Task: estimate the DFT-r2SCAN result for hexagonal niobium diboride.
Answer: imaginary dielectric function ε2 (interband only) at 3 eV 6.5 and imaginary dielectric function ε2 (interband only) at 5 eV 11

Task: estimate the DFT-r2SCAN result for SrCu2In5 [Immm].
Answer: imaginary dielectric function ε2 (interband only) at 0.5 eV 47, imaginary dielectric function ε2 (interband only) at 0.75 eV 53, imaginary dielectric function ε2 (interband only) at 1 eV 43, imaginary dielectric function ε2 (interband only) at 1.25 eV 53, imaginary dielectric function ε2 (interband only) at 1.5 eV 45 and imaginary dielectric function ε2 (interband only) at 2 eV 29